When antipolar o-HfO₂ (Pbca) with 9.38% Mn cation substitution compensated by 4.69% vacancies on the O sublattice (fully relaxed, single Hf₂₉Mn₃O₆₁ SQS) is calculated with HSE06 on r2SCAN+rVV10 geometries (remark: not checked against measurements; the polar phase is strongly distorted), the highest occupied level relative to that of the polar Pca2_1 phase, aligned at the anions is -0.15 eV and the CBM position referenced to the CBM of the polar Pca21 phase, using anion alignment is -0.32 eV.
We ran HSE06 on r2SCAN+rVV10 geometries on antipolar o-Hf₀.₅Zr₀.₅O₂ (Pbca) with 12.5% Y cation substitution compensated by 3.12% vacancies on the O sublattice (fully relaxed, single Hf₁₄Zr₁₄Y₄O₆₂ SQS) (remark: not checked against measurements) and found that its highest occupied level relative to that of the polar Pca2_1 phase, aligned at the anions is -0.07 eV and its CBM position referenced to the CBM of the polar Pca21 phase, using anion alignment is -0.07 eV.
We ran HSE06 on r2SCAN+rVV10 geometries on La-doped t-HfO₂ (P42/nmc, 6.25% cation substitution, 1.56% of O sites vacant for charge compensation, dopants filling successive cation planes normal to the polar-phase c axis) (fully relaxed Hf₃₀La₂O₆₃ supercell) (remark: not checked against measurements; the tetragonal cell is distorted, and is tetragonal only on average) and found that its highest occupied level relative to that of the polar Pca2_1 phase, aligned at the anions is -0.07 eV and its CBM position referenced to the CBM of the polar Pca21 phase, using anion alignment is 1.02 eV.
When the P21/c monoclinic phase of HfO₂ with Ce dopants occupying 3.12% of cation sites (fully relaxed, single Hf₃₁CeO₆₄ SQS) is calculated with HSE06 on r2SCAN+rVV10 geometries (remark: not checked against measurements), the highest occupied level relative to that of the polar Pca2_1 phase, aligned at the anions is 0.03 eV and the CBM position referenced to the CBM of the polar Pca21 phase, using anion alignment is 0.07 eV.
We ran HSE06 on r2SCAN+rVV10 geometries on P42/nmc-phase Hf₀.₅Zr₀.₅O₂ whose cation sites are 6.25% Ga and whose O sites are 1.56% vacant, the vacancies compensating the dopant (fully relaxed, single Hf₁₅Zr₁₅Ga₂O₆₃ SQS) (remark: not checked against measurements) and found that its highest occupied level relative to that of the polar Pca2_1 phase, aligned at the anions is -0.14 eV and its CBM position referenced to the CBM of the polar Pca21 phase, using anion alignment is 0.53 eV.
We ran HSE06 on r2SCAN+rVV10 geometries on tetragonal (P42/nmc) ZrO2 with Ce on 12.5% of the cation sites, with the dopants filling adjacent cation planes in turn, normal to the polar phase's a axis (stress-free, Zr28Ce4O64 cell) (remark: not checked against measurements) and found that its highest occupied level relative to that of the polar Pca2_1 phase, aligned at the anions is -0.09 eV and its CBM position referenced to the CBM of the polar Pca21 phase, using anion alignment is 0.16 eV.
We ran HSE06 on r2SCAN+rVV10 geometries on P42/nmc Hf₀.₅Zr₀.₅O₂ containing 3.12 cation% La, 3.12 cation% Sc and compensating vacancies on 1.56% of O sites (fully relaxed, single Hf₁₅Zr₁₅LaScO₆₃ SQS) (remark: not checked against measurements; the tetragonal cell is distorted, and is tetragonal only on average) and found that its highest occupied level relative to that of the polar Pca2_1 phase, aligned at the anions is -0.08 eV and its CBM position referenced to the CBM of the polar Pca21 phase, using anion alignment is 0.73 eV.
We ran HSE06 on r2SCAN+rVV10 geometries on Al/Ta co-doped tetragonal HfO₂ (P42/nmc) with 12.5% Al and 12.5% Ta on the cation sites (fully relaxed, single Hf₂₄Al₄Ta₄O₆₄ SQS) (remark: not checked against measurements; the tetragonal cell is distorted, and is tetragonal only on average) and found that its highest occupied level relative to that of the polar Pca2_1 phase, aligned at the anions is -0.22 eV and its CBM position referenced to the CBM of the polar Pca21 phase, using anion alignment is -0.27 eV.
When P42/nmc ZrO₂ containing 6.25 cation% Al, 6.25 cation% Ga and compensating vacancies on 3.12% of O sites (fully relaxed, single Zr₂₈Al₂Ga₂O₆₂ SQS) is calculated with HSE06 on r2SCAN+rVV10 geometries (remark: not checked against measurements; the polar phase is strongly distorted; the tetragonal cell is distorted, and is tetragonal only on average), the highest occupied level relative to that of the polar Pca2_1 phase, aligned at the anions is 0.08 eV and the CBM position referenced to the CBM of the polar Pca21 phase, using anion alignment is -0.04 eV.
When m-ZrO₂ (space group P21/c) with substitutional Y at 12.5% of cation sites and F at 6.25% of anion sites (fully relaxed, single Zr₂₈Y₄O₆₀F₄ SQS) is calculated with HSE06 on r2SCAN+rVV10 geometries (remark: not checked against measurements), the highest occupied level relative to that of the polar Pca2_1 phase, aligned at the anions is -0.02 eV and the CBM position referenced to the CBM of the polar Pca21 phase, using anion alignment is -0.16 eV.
We ran HSE06 on r2SCAN+rVV10 geometries on Ce-substituted ZrO₂ with the tetragonal P42/nmc structure and an Ce cation fraction of 3.12% (fully relaxed, single Zr₃₁CeO₆₄ SQS) (remark: not checked against measurements) and found that its highest occupied level relative to that of the polar Pca2_1 phase, aligned at the anions is -0.21 eV and its CBM position referenced to the CBM of the polar Pca21 phase, using anion alignment is 0.11 eV.
We ran HSE06 on r2SCAN+rVV10 geometries on antipolar orthorhombic (Pbca) HfO2 with Sn on 6.25% of the cation sites (stress-free, one quasi-random Hf30Sn2O64 cell) (remark: not checked against measurements) and found that its highest occupied level relative to that of the polar Pca2_1 phase, aligned at the anions is -0.12 eV and its CBM position referenced to the CBM of the polar Pca21 phase, using anion alignment is -0.04 eV.
We ran HSE06 on r2SCAN+rVV10 geometries on the P21/c monoclinic phase of HfO₂ with Ti dopants occupying 12.5% of cation sites (fully relaxed, single Hf₂₈Ti₄O₆₄ SQS) (remark: not checked against measurements) and found that its highest occupied level relative to that of the polar Pca2_1 phase, aligned at the anions is 0.04 eV and its CBM position referenced to the CBM of the polar Pca21 phase, using anion alignment is 0.05 eV.
When the nonpolar orthorhombic Pbcn polymorph of HfO₂ in which Y occupies 6.25% and Sc occupies 6.25% of the metal sites while vacancies on 3.12% of the O sites maintain electroneutrality (fully relaxed, single Hf₂₈Y₂Sc₂O₆₂ SQS) is calculated with HSE06 on r2SCAN+rVV10 geometries (remark: not checked against measurements), the highest occupied level relative to that of the polar Pca2_1 phase, aligned at the anions is -0.37 eV and the CBM position referenced to the CBM of the polar Pca21 phase, using anion alignment is 0.01 eV.
When the P21/c monoclinic phase of Hf₀.₅Zr₀.₅O₂ with Te dopants occupying 12.5% of cation sites (fully relaxed, single Hf₁₄Zr₁₄Te₄O₆₄ SQS) is calculated with HSE06 on r2SCAN+rVV10 geometries (remark: not checked against measurements), the highest occupied level relative to that of the polar Pca2_1 phase, aligned at the anions is 0.09 eV and the CBM position referenced to the CBM of the polar Pca21 phase, using anion alignment is -0.12 eV.
When the antipolar Pbca phase of ZrO₂ with Sc and Nb substituted on 12.5% and 12.5% of the cation sites, respectively (fully relaxed, single Zr₂₄Sc₄Nb₄O₆₄ SQS) is calculated with HSE06 on r2SCAN+rVV10 geometries (remark: not checked against measurements), the highest occupied level relative to that of the polar Pca2_1 phase, aligned at the anions is -0.09 eV and the CBM position referenced to the CBM of the polar Pca21 phase, using anion alignment is -0.12 eV.
When antipolar orthorhombic ZrO₂ (space group Pbca) in which yttrium and scandium substitute for 3.12% and 3.12% of the cations, respectively, and 1.56% of the oxygen sites are left empty to compensate (fully relaxed, single Zr₃₀YScO₆₃ SQS) is calculated with HSE06 on r2SCAN+rVV10 geometries (remark: not checked against measurements), the highest occupied level relative to that of the polar Pca2_1 phase, aligned at the anions is -0.11 eV and the CBM position referenced to the CBM of the polar Pca21 phase, using anion alignment is -0.05 eV.
We ran HSE06 on r2SCAN+rVV10 geometries on P42/nmc ZrO₂ containing 12.5 cation% Y, 6.25 cation% Ce and compensating vacancies on 3.12% of O sites (fully relaxed, single Zr₂₆Y₄Ce₂O₆₂ SQS) (remark: not checked against measurements; the polar phase is strongly distorted) and found that its highest occupied level relative to that of the polar Pca2_1 phase, aligned at the anions is -0.15 eV and its CBM position referenced to the CBM of the polar Pca21 phase, using anion alignment is 0.13 eV.
We ran HSE06 on r2SCAN+rVV10 geometries on the antipolar Pbca phase of HfO₂ with La and Nb substituted on 12.5% and 12.5% of the cation sites, respectively (fully relaxed, single Hf₂₄La₄Nb₄O₆₄ SQS) (remark: not checked against measurements) and found that its highest occupied level relative to that of the polar Pca2_1 phase, aligned at the anions is 0.13 eV and its CBM position referenced to the CBM of the polar Pca21 phase, using anion alignment is -0.26 eV.
We ran HSE06 on r2SCAN+rVV10 geometries on antipolar o-ZrO₂ (Pbca) with 18.8% Sc cation substitution compensated by 4.69% vacancies on the O sublattice (fully relaxed, single Zr₂₆Sc₆O₆₁ SQS) (remark: not checked against measurements; a more distorted form of the stress-free polar phase is lower) and found that its highest occupied level relative to that of the polar Pca2_1 phase, aligned at the anions is -0.08 eV and its CBM position referenced to the CBM of the polar Pca21 phase, using anion alignment is 0.25 eV.
When antipolar orthorhombic (Pbca) Hf0.5Zr0.5O2 with Te on 6.25% of the cation sites (stress-free, one quasi-random Hf15Zr15Te2O64 cell) is calculated with HSE06 on r2SCAN+rVV10 geometries (remark: not checked against measurements), the highest occupied level relative to that of the polar Pca2_1 phase, aligned at the anions is 0.02 eV and the CBM position referenced to the CBM of the polar Pca21 phase, using anion alignment is -0.15 eV.
We ran HSE06 on r2SCAN+rVV10 geometries on tetragonal HfO₂ in P42/nmc with Ce on 12.5% of cation sites, dopants filling adjacent cation planes in sequence, normal to c of the polar phase (fully relaxed Hf₂₈Ce₄O₆₄ supercell) (remark: not checked against measurements; the tetragonal cell is distorted, and is tetragonal only on average) and found that its highest occupied level relative to that of the polar Pca2_1 phase, aligned at the anions is -0.09 eV and its CBM position referenced to the CBM of the polar Pca21 phase, using anion alignment is -0.19 eV.
When monoclinic (P21/c) Hf₀.₅Zr₀.₅O₂ with La on 3.12% and Ga on 3.12% of cation sites and compensating vacancies on 1.56% of O sites (fully relaxed, single Hf₁₅Zr₁₅LaGaO₆₃ SQS) is calculated with HSE06 on r2SCAN+rVV10 geometries (remark: not checked against measurements), the highest occupied level relative to that of the polar Pca2_1 phase, aligned at the anions is 0.06 eV and the CBM position referenced to the CBM of the polar Pca21 phase, using anion alignment is -0.04 eV.
When tetragonal (P42/nmc) Hf0.5Zr0.5O2 with Gd on 3.12% of the cation sites and Ta on 3.12% of the cation sites (stress-free, one quasi-random Hf15Zr15GdTaO64 cell) is calculated with HSE06 on r2SCAN+rVV10 geometries (remark: not checked against measurements; 4f levels left out), the highest occupied level relative to that of the polar Pca2_1 phase, aligned at the anions is -0.16 eV and the CBM position referenced to the CBM of the polar Pca21 phase, using anion alignment is 0.10 eV.
We ran HSE06 on r2SCAN+rVV10 geometries on (La,Nb)-codoped HfO₂ in the non-polar Pbcn phase, with La on 6.25% and Nb on 6.25% of cation sites (fully relaxed, single Hf₂₈La₂Nb₂O₆₄ SQS) (remark: not checked against measurements) and found that its highest occupied level relative to that of the polar Pca2_1 phase, aligned at the anions is -0.28 eV and its CBM position referenced to the CBM of the polar Pca21 phase, using anion alignment is 0.18 eV.
We ran HSE06 on r2SCAN+rVV10 geometries on the tetragonal P42/nmc phase of ZrO₂ with Mo substituting on 12.5% of the cation sublattice, charge-balanced by vacancies on 6.25% of the cation sites (fully relaxed, single Zr₂₆Mo₄O₆₄ SQS) (remark: not checked against measurements; the tetragonal cell is distorted, and is tetragonal only on average) and found that its highest occupied level relative to that of the polar Pca2_1 phase, aligned at the anions is -0.11 eV and its CBM position referenced to the CBM of the polar Pca21 phase, using anion alignment is -0.04 eV.
When monoclinic (P21/c) HfO2 with N on 9.38% of the anion sites and compensating vacancies on 4.69% of the O sites (stress-free, Hf32O55N6 cell) is calculated with HSE06 on r2SCAN+rVV10 geometries (remark: not checked against measurements), the highest occupied level relative to that of the polar Pca2_1 phase, aligned at the anions is -0.01 eV and the CBM position referenced to the CBM of the polar Pca21 phase, using anion alignment is -0.14 eV.
When monoclinic (P21/c) ZrO2 with Y on 6.25% of the cation sites, Ti on 3.12% of the cation sites and compensating vacancies on 1.56% of the O sites (stress-free, one quasi-random Zr29Y2TiO63 cell) is calculated with HSE06 on r2SCAN+rVV10 geometries (remark: not checked against measurements), the highest occupied level relative to that of the polar Pca2_1 phase, aligned at the anions is 0.00 eV and the CBM position referenced to the CBM of the polar Pca21 phase, using anion alignment is -0.01 eV.
When antipolar orthorhombic (Pbca) HfO2 with Lu on 12.5% of the cation sites and compensating vacancies on 3.12% of the O sites (stress-free, one quasi-random Hf28Lu4O62 cell) is calculated with HSE06 on r2SCAN+rVV10 geometries (remark: not checked against measurements), the highest occupied level relative to that of the polar Pca2_1 phase, aligned at the anions is -0.10 eV and the CBM position referenced to the CBM of the polar Pca21 phase, using anion alignment is -0.06 eV.
When the nonpolar orthorhombic Pbcn polymorph of HfO₂ in which Y occupies 12.5% and Ge occupies 6.25% of the metal sites while vacancies on 3.12% of the O sites maintain electroneutrality (fully relaxed, single Hf₂₆Y₄Ge₂O₆₂ SQS) is calculated with HSE06 on r2SCAN+rVV10 geometries (remark: not checked against measurements), the highest occupied level relative to that of the polar Pca2_1 phase, aligned at the anions is -0.26 eV and the CBM position referenced to the CBM of the polar Pca21 phase, using anion alignment is -0.44 eV.
When antipolar orthorhombic (Pbca) ZrO2 with Ba on 3.12% of the cation sites and compensating vacancies on 1.56% of the O sites (stress-free, one quasi-random Zr31BaO63 cell) is calculated with HSE06 on r2SCAN+rVV10 geometries (remark: not checked against measurements), the highest occupied level relative to that of the polar Pca2_1 phase, aligned at the anions is -0.10 eV and the CBM position referenced to the CBM of the polar Pca21 phase, using anion alignment is -0.03 eV.
When the P21/c monoclinic phase of HfO₂ with Co dopants at 9.38% of cation sites and charge-neutralizing O vacancies at 4.69% of sites (fully relaxed, single Hf₂₉Co₃O₆₁ SQS) is calculated with HSE06 on r2SCAN+rVV10 geometries (remark: not checked against measurements), the highest occupied level relative to that of the polar Pca2_1 phase, aligned at the anions is -0.22 eV and the CBM position referenced to the CBM of the polar Pca21 phase, using anion alignment is 0.24 eV.